According to r2SCAN ΔSCF, an In atom (neighbours O at 2.11, 2.13, 2.21, 2.22, 2.39 and 2.40 Å; nearest metal Ga at 3.10 Å) in a-In–Ga–Zn–O with cation ratio In:Ga:Zn = 2:2:1 (defect-free quenched configuration #3) (remark: not checked against measurements; a learned potential made the glass) has a ΔE_B(In 3d) with respect to the pristine-film In average of 0.23 eV.
According to PBEsol on r2SCAN+rVV10 geometries, a wurtzite Al0.67Sc0.33N(0001) capacitor with short-circuited Ir(111) electrodes (8 cation monolayers, chemically ordered with zigzag rows of the minor cation, single-domain state, abrupt contacts to fcc Ir strained onto the film) (remark: not checked against measurements) has an out-of-plane electric field E_z inside the film (negative if antiparallel to P) of 2.4 MV/cm.
At the r2SCAN+rVV10 level, Al-doped layered hexagonal Ga0.75Sc0.25N (8.33% of cation sites, layers held flat) (stress-free, Ga32Sc12Al4N48 SQS supercell, one configuration) (remark: the same calculation in HSE06 missed its lab check) shows a computed energy band gap (counting any defect levels) of 2.13 eV.
According to transition-state theory on RPBE//r2SCAN+rVV10, the etch step (*Ge)GeF3 + HF(g) → *GeH + GeF4(g) (HF breaking the last Ge-Ge back bond; once the site has reacted with 2 F2) on germanium (100) surface in the 2×1 reconstruction with one fluorine atom at each end of every dimer (A_cell = 1.28 nm²) (remark: r2SCAN+rVV10 missed its lab check on barriers; a higher saddle may lie on the way) has a log10 of the reaction rate per free site in s⁻¹ from the gas phase at 1 Torr and 25 °C of -25.9, a log10 of the reaction rate per free site in s⁻¹ from the gas phase at 1 Torr and 250 °C of -13.6, a log10 of the reaction rate per free site in s⁻¹ from the gas phase at 1 Torr and 600 °C of -6.9 and a base-10 logarithm of the first-order rate constant in s⁻¹ for reaction of the adsorbed reactant at 25 °C of -17.8.
According to LAK on r2SCAN geometries, an O atom (bonded to 3 In; 2.57 Å from the defect) at an O vacancy (charge +2; the missing O was bonded to 4 In; nearest metals In at 2.1 Å, In at 2.2 Å, In at 2.3 Å, In at 2.7 Å and In at 3.5 Å) in am-In2O3 (remark: such values missed their lab check; a learned potential made the glass; the structure isn't a minimum in HSE06; includes a lasting rearrangement of the glass) has a ¹⁷O C_Q of 5.64 MHz.
According to HSE06 on r2SCAN+rVV10 geometries, boron-doped wurtzite AlN (16.7% of cation sites) ((0001) epitaxial film, +3% biaxial strain, alloy modeled by one Al40B8N48 SQS) (remark: this method missed its lab check) has a computed energy band gap (counting any defect levels) of 4.57 eV.
At the harmonic transition-state theory on rev-vdW-DF2 level, the bond scission of adsorbed Ti(CH2)Cl3 that gives TiCl3* and CH2* on Si-terminated C54-type TiSi2(111) (remark: this method missed its lab check on barriers) shows a log₁₀ of the forward rate constant k_f (s⁻¹) at 200 °C of 9.8, a log₁₀ of the forward rate constant k_f (s⁻¹) at 300 °C of 10.3, a log₁₀ of the forward rate constant k_f (s⁻¹) at 400 °C of 10.6 and a log10(k_rev/s⁻¹) at 300 °C, per site at unit coverages of 9.1.
At the ωB97X-D3(BJ) level, gaseous Hf(NHSi(NH2)3)(MeCp)(CH3)2 shows a magnitude of the dipole moment of 2.78 D.
At the B3LYP-D4/C-PCM level, the first intermediate in the aqueous cleavage of the Si-Si bond of SiH(SiH3)(OH)-SiH3 (a cluster model of silicon) by OH⁻ (3 further explicit waters, etchant at 1 mol/L, associative path; at this point: adduct) shows an interatomic distance r(Si-Si) for the bond to the departing group of 2.359 Å.
At the r2SCAN+rVV10 level, RuCpEt(CO)2 adsorbed on Ru(0001), with a quarter layer of O in hcp hollows (2×2) (coverage 0.99 per nm², intact) (remark: at best metastable, as a reacted form is lower in r2SCAN+rVV10) shows a net charge of the adsorbed species by Bader partitioning of -0.65 e and a ΔΦ_ads of -1.23 eV.
At the HSE06 ΔSCF on r2SCAN+rVV10 geometries level, a Si atom (bonded to 3 H, and to O of the surface) of intact adsorbed SiH4 on OH-terminated m-HfO2(-111) (terminal OH: 2.3 nm⁻², bridging OH: 2.3 nm⁻²) (surface concentration Γ = 0.76 nm⁻²) (remark: its lab check passed, but had no case like this) shows a binding energy E_b of the silicon 2p3/2 level with respect to the vacuum level of the surface without adsorbates (calibrated to one measured line) of 106.06 eV.
According to ωB97M-V/SMD//B3LYP-D4 with no outer waters and a literature proton hydration energy, the aqueous half-reaction [Ru(HO2)2(H2O)4]²⁺ + e⁻ ⇌ [Ru(HO2)2(H2O)4]⁺ (ligand, in any protonation state: peroxide) (remark: this method missed its lab check; the method's mean absolute error on like measurements is 0.49 V) has an E⁰ vs. standard hydrogen electrode of 1.55 V.
At the RPBE//r2SCAN+rVV10 level, the reaction RuCp2 → C10H9Ru* + H* (by C-H scission; RuCp2 = bis(cyclopentadienyl)ruthenium) on bare Pt(111) (1.07 nm² cell) (remark: r2SCAN+rVV10 missed its lab check on barriers; a higher saddle may lie on the way; crowded by its periodic images; its electronic state is in doubt; the adsorbed molecule has a nearly broken bond) shows a transition-state energy relative to the adsorbed state of 1.14 eV.
At the transition-state theory on r2SCAN+rVV10 (no better than guessing on published processes) level, the initial uptake of HfCl4 after the inhibitor 2,2,6,6-tetramethyl-3,5-heptanedione (enol) (100 Pa; a full layer wherever it stays) on clean Ru(0001) compared with amorphous HfO2 with an OH density of 6.7 nm⁻² (precursor partial pressure 10 Pa) (remark: this method missed its lab check on sticking probabilities; first steps on ideal surfaces, not a film's selectivity; one patch of a glass that a learned potential made; the limits are for a further step that takes 1 s or no time; this approach missed its lab check on selectivity; uptake on Ru(0001) is rough) shows a lower bound on the uptake rate on Ru(0001) relative to that on HfO2 at 150 °C, as log10 of 3.3 and an upper bound of log_10(r_Ru(0001)/r_HfO2), r = uptake rate, at 150 °C of 5.5.
According to scalar-relativistic r2SCAN, a single gas-phase pair of neutral Na and Lu atoms (lowest-energy electronic solution found) has an energy of the next electron configuration found above the lowest at 3 Å separation of 0.07 eV.
At the DFT-r2SCAN level, a Zn atom (bonded to 4 O; 2.17 Å from the defect) at an O vacancy (charge 0; the missing O was bonded to 1 Ga and 3 Zn; nearest metals Zn at 1.5 Å, Ga at 1.6 Å, Zn at 2.2 Å, Zn at 2.6 Å and Zn at 2.8 Å) in a-In–Ga–Zn–O with cation ratio In:Ga:Zn = 1:1:4 (remark: not checked against measurements; a learned potential made the glass; includes a lasting rearrangement of the glass; with the core hole its sign may differ) shows an initial-state Zn 1s core-level shift (CLS) from the mean Zn binding energy in the defect-free film of 0.14 eV and an initial-state Zn 1s core-level shift (CLS) from the same atom's binding energy in the pristine structure of 0.22 eV.
According to PBE0-D3(BJ)//ωB97X-D3(BJ), the gas-phase dissociative ionization e⁻ + PtOBr → PtO⁺ + Br + 2 e⁻ (remark: not checked against measurements; a ground state's spin is unsure) has a thermodynamic threshold energy at 0 K of 12.68 eV.
According to r2SCAN+rVV10, the etch step (*Si)(*SiH)2SiF + HF(g) → (*Si)(*SiH)SiF2 + *SiH2 (HF breaking the Si-Si chain bond) on H-Si(110) surface with each top Si atom singly terminated (A_cell = 1.25 nm²) has a Δμ_z per cell (TS − initial surface, z pointing out of the surface) of -0.11 e Å, a partial atomic charge (Hirshfeld) of the reacting F in the transition structure of -0.17 e, a partial atomic charge (Hirshfeld) of the reacting H in the transition structure of 0.03 e and a change in outward dipole moment per cell from the initial surface to the adsorbed products of -0.05 e Å.
At the r2SCAN ΔSCF on r2SCAN+rVV10 geometries level, a C atom (in C3H7Cl2HfO; bonded to 3 H and C; one of 2 alike) of the adsorbed product of the step O-HfCl3* + iPrOH → O-HfCl2(OiPr)* + HCl (earlier: HfCl4 binds at O-H and loses Cl as HCl) on SiO2(101) (α-cristobalite, single SiOH: 4.9 nm⁻²) (surface concentration Γ = 0.61 nm⁻²) (remark: its lab check passed, but had no case like this; the product may have lower forms) shows a binding energy E_b of the carbon 1s level with respect to the vacuum level of the surface without adsorbates (calibrated to one measured line) of 290.00 eV.
According to ωB97M-V//r2SCAN+rVV10, the reaction O-H* + GaEt3 → O-GaEt2* + C2H6 (first ligand exchange) on hydroxyl-covered α-Al2O3(0001) surface bearing 15.3 bridging OH groups nm⁻² (in-plane supercell area 1.37 nm²) (remark: not checked against measurements) has an adsorption energy prior to reaction, negative for binding of -1.32 eV, a net reaction energy including product desorption, from separated reactants to separated products of -1.61 eV, an E_rxn at the most stable site found (separated products vs. separated reactants) of -1.70 eV, an E_rxn with the gaseous product still adsorbed, relative to the separated reactants of -1.96 eV and a ΔE_des of the gaseous product of 0.36 eV.
According to r2SCAN+rVV10, the reaction Si-CH3 + NH3 → Si-NH2 + CH4 of one molecule with one Si-CH3 bond in low-k organosilicate glass (SiCOH) with a 2:3 CH3:Si ratio (Si27C18O45H54 supercell) (at the saddle point for cleavage of one 1.83 Å bond selected for a low-lying TS, attacked Si coordinated to 3 O and 1 C, departing C to 3 H and 1 Si at 110°, 110° and 112° relative to that bond) (remark: the glass is a bond-switching model) has a Bader charge on the attacked Si atom of 3.19 e, an atoms-in-molecules (AIM) net charge of the leaving carbon of -0.51 e, a Bader charge on the N atom of the molecule of -1.50 e and a transferred-H Bader charge of 0.45 e.
At the ωB97M-V/SMD//B3LYP-D4 level, Si–Ge bond cleavage in Si(GeH3)(OH)2-GeH3 (a cluster model of SiGe) by HF2⁻ in aqueous solution (3 extra explicit H2O, [etchant] = 1 M, associative pathway) (remark: this method missed its lab check; the change with temperature is unreliable; ωB97M-V's barriers for Ge and SiGe are far above those from measured etch rates) shows a ΔG‡ at 80 °C (maximum rise in G from the reactants or any prior minimum) of 62.3 kJ mol⁻¹ and a log10 of the pseudo-first-order Eyring rate constant per bond in s⁻¹ at 80 °C and 1 mol/L etchant of 3.7.
At the HSE06 (partly with r2SCAN force constants) + T-matrix and Boltzmann transport level, Cu on C's site in 4H-SiC (P63mc) (4H polytype, quasi-cubic (k) C site, charge +3, Cu relaxed off the site, no free-carrier scattering, 1e20 defects/cm³, averaged over directions) (remark: the same calculation in r2SCAN missed its lab check on dopants that give free carriers; may not be converged in the phonon mesh; from a small supercell, whose images affect the defect strongly) shows a κ_L (300 K, defect mass perturbation only) of 231 W/(m K).
According to r2SCAN-D4//ωB97X-D3(BJ), the gas-phase ion-pair formation e⁻ + CHFClI → CHClI⁺ + F⁻ + e⁻ (remark: not checked against measurements) has a thermodynamic threshold energy at 0 K of 9.16 eV.
At the r2SCAN with semicore states level, a Ga atom (bonded to 4 O at 1.83 to 1.96 Å) (the higher in coupling of 2 such) in amorphous oxide of In and Ga in the atomic ratio 1:2 (defect-free quenched configuration #2) (remark: such values missed their lab check; a learned potential made the glass) shows a ⁷¹Ga quadrupolar coupling constant C_Q of 32.4 MHz.
At the r2SCAN with a full core hole level, an O atom (neighbours Ga at 1.84 Å (which has 4 O), Zn at 1.93 Å (4 O), Zn at 2.05 Å (4 O); 2.95 Å from the defect) at an O vacancy (charge 0; the missing O was bonded to 1 Ga and 3 Zn; nearest metals Zn at 1.7 Å, Zn at 1.8 Å, Ga at 1.8 Å, Zn at 2.6 Å and In at 3.4 Å) in am-InGaZnO4 (broadening of 1 eV, energy axis shifted so the ZnO peak matches experiment) (remark: not checked against measurements; a learned potential made the glass) shows a σ_peak (O K-edge absorption, 1st of 4 peaks) of 1.26 Mb, an oxygen K-edge photoabsorption cross section at peak 2 of 4 of 0.85 Mb, an O K-edge XANES peak cross-section (peak 3 of 4) of 0.77 Mb and an O K-edge XAS peak cross-section (peak 4 of 4) of 0.37 Mb.
According to PBE0-D3(BJ)//ωB97X-D3(BJ), the gas-phase ion-pair formation e⁻ + VCp2 → VCp⁺ + Cp⁻ + e⁻ (remark: not checked against measurements) has a thermodynamic threshold energy at 0 K of 8.87 eV.
According to ωB97X-D3(BJ), the gas-phase silylation Ti(N(CH3)2)3Cp + SiH4 → Ti(N(CH3)2)2(SiH3)Cp + HN(CH3)2 has a newly formed Ti–Si bond distance in product 1 of 2.55 Å, a Mayer bond order of the first product's new titanium–silicon bond of 0.89, a net atomic charge of Ti in the first product by Hirshfeld partitioning of 0.32 e, a H-N distance (new bond, second product) of 1.01 Å and a Mayer bond order (MBO) of the newly formed H–N bond in the second product of 0.98.
At the RPA@PBEsol//r2SCAN+rVV10 level, SiCl4 adsorbed on hydroxylated m-ZrO2(-111), 4.5 bridging OH nm⁻² (molecular adsorption, coverage 0.75 nm⁻²) (remark: not checked against measurements; partly dissociated, with a bond stretched by over 18%; a bond of the surface opens) shows an adsorption energy, defined as E(adsorbate/surface) − E(surface) − E(free adsorbate) of -1.91 eV.
According to DFT-r2SCAN, an O atom (bonded to 2 In and 1 Ga; 3.80 Å from the defect) at an O vacancy (charge +2; the missing O was bonded to 3 In and 1 Ga; nearest metals In at 2.2 Å, Ga at 2.3 Å, In at 2.5 Å, In at 2.6 Å and Ga at 3.8 Å) in amorphous oxide of In and Ga in the atomic ratio 1:1 (remark: not checked against measurements; a learned potential made the glass; without the cell's charged background, about 0.2 eV higher per unit of positive charge; with the core hole its sign may differ) has an initial-state O 1s core-level shift (CLS) from the mean O binding energy in the defect-free film of -0.44 eV and an initial-state O 1s core-level shift (CLS) from the same atom's binding energy in the pristine structure of 0.14 eV.
According to PBE0-D3(BJ), gaseous GaH3(NH3) has a Ga-H bond distance, center to ligand of 1.566 Å, a Ga-N bond distance, center to ligand of 2.151 Å, an intrinsic atomic orbital (IAO) charge of the central Ga atom of 0.30 e and a net atomic charge of the central gallium atom by Bader partitioning of 1.20 e.
According to scalar-relativistic r2SCAN, an isolated pair of neutral Ti and Hf atoms (lowest electronic state found, classical scattering by the repulsive part of the potential, Ti striking Hf at rest, by laboratory energy) (remark: not checked against measurements) has a nuclear stopping cross-section ε_n at an incident energy of 127 eV of 169 eV Å², a nuclear stopping cross-section ε_n at an incident energy of 380 eV of 325 eV Å², a nuclear stopping cross-section ε_n at an incident energy of 1268 eV of 615 eV Å² and a nuclear stopping cross-section ε_n at an incident energy of 3805 eV of 986 eV Å².